Ru₃As₇P₅ (P1, no. 1) / DFT-PBEsol (remark: doubtful) / εs 25.9
BiN2F5 (Immm), +1.2% shear strain between [010] and [100] / evGW0@r2SCAN / calculated Eg 7.01 eV
ordered AgSe₀.₇₅S₀.₂₅ (Pm, no. 6) / DFT (r2SCAN) / average distance between Se and its 3 nearest neighbours 2.560 Å / average distance between S and its 3 nearest neighbours 2.474 Å
Pd₂AuCu (P4/mmm, no. 123) / PBEsol+DMFT / calculated Eg 0.00 eV
Ga₂B₆N₅P₃ (P3m1, no. 156), lattice parameters set to Al₂B₆N₅P₃ values / hybrid DFT (HSE06) / calculated Eg^dir 1.187 eV
AgCu₂AsSe₄ (Pmn2₁, no. 31) / MACE-MPA-0 (machine-learned potential) / modulus of rigidity (Hill average) 14.10 GPa / isotropic Young's modulus in the Voigt–Reuss–Hill (VRH) scheme 38.60 GPa / Poisson's ratio νH in the Hill approximation 0.368 / longitudinal sound speed in the polycrystalline material 3.510 km/s / aggregate shear-wave velocity VS 1.603 km/s / Debye temperature ΘD from the average sound velocity 187.3 K
TiF2 (R3m) / PET-OMat-S+D3(BJ) (machine-learned potential) (remark: without LO-TO splitting) / highest optical phonon frequency at Γ 565 cm⁻¹
Ta₄FeCo (I422, no. 97) / PET-OMat-S (machine-learned potential) / E_form -0.18 eV atom⁻¹
Sr₂RuGa (R3m, no. 160) / M06-SX / calculated Eg 0.00 eV
cristobalite-type BAsO₄ / evGW0@r2SCAN / calculated Eg^dir 8.833 eV
TiZnGa (P-6m2, no. 187) / HSEsol / single-crystal elastic constant C13 64.03 GPa / single-crystal elastic constant C33 235.5 GPa / single-crystal elastic constant C44 101.0 GPa / Poisson's ratio νH in the Hill approximation 0.212 / longitudinal sound speed in the polycrystalline material 6.111 km/s / aggregate shear-wave velocity VS 3.696 km/s
ordered In₀.₂₅Ga₀.₇₅As (Amm2, no. 38) / DFT-PBEsol / largest normal-mode wavenumber at the simulation cell's Brillouin-zone center 267.9 cm⁻¹ / alloy formation enthalpy from the P42/mnm parent compounds InAs and GaAs 17.27 meV atom⁻¹
WPt2 (Cmcm) / SevenNet-0 (machine-learned potential) / E_form -0.39 eV atom⁻¹
BaWSe₄ (I4₁/a, no. 88) / GW (G0W0 from r2SCAN) / calculated Eg^dir 2.221 eV
Ti2TaCu (P4/mmm) / optB88-vdW / DOS within ~0.2 eV of EF 1.269 states/eV per atom / ⟨vF⟩ 3.066 10⁵ m/s
Zr₂CO (R-3m, no. 166), under uniaxial strain of -1% in the [0001] direction / DFT-PBEsol / DOS within ~0.2 eV of EF 0.295 states/eV per atom / ⟨vF⟩ 6.996 10⁵ m/s / orientationally averaged unscreened plasma frequency 6.088 eV / ħω_p,ab 6.841 eV / Drude plasma energy ħω_p along the c axis 4.194 eV / bulk resistivity × MFP, directional mean 11.13 10⁻¹⁶ Ω m²
Al3NAs2 (P3m1) / PET-OMat-S (machine-learned potential) / frequency of the lowest Γ-point optical mode (negative values denote imaginary frequencies) 44.89 cm⁻¹
CaZn₃S₄ (Amm2, no. 38) / SevenNet-0 (machine-learned potential) (remark: without LO-TO splitting) / highest optical phonon frequency at Γ 318 cm⁻¹
Ti₂TaAl₅ (Pmm2, no. 25) / hybrid DFT (HSE06) / DOS within ~0.2 eV of EF 0.313 states/eV per atom / modulus of rigidity (Hill average) 88.39 GPa / isotropic Young's modulus in the Voigt–Reuss–Hill (VRH) scheme 215.8 GPa / Poisson's ratio νH in the Hill approximation 0.221 / longitudinal sound speed in the polycrystalline material 6.774 km/s / aggregate shear-wave velocity VS 4.055 km/s
Sc₂HfIn (P4/mmm, no. 123) / HSE12s / mean atomic volume 23.1 Å3/atom
Hf₆AuSn (Pm-3, no. 200) / PET-OMat-S (machine-learned potential) / Poisson's ratio νH in the Hill approximation 0.261 / longitudinal sound speed in the polycrystalline material 3.929 km/s / aggregate shear-wave velocity VS 2.234 km/s / Debye temperature ΘD from the average sound velocity 267.7 K
Zn2Hg2Se2STe (Pm) / DFT (LDA) / mean atomic volume 25.3 Å3/atom
HfZr2B6 (P6/mmm) / hybrid DFT (HSE06) / calculated Eg 0.00 eV
YCuAg (Cmcm, no. 63) / DFT (r2SCAN) / λ 0.359 / electron MFP at 300 K 7.591 nm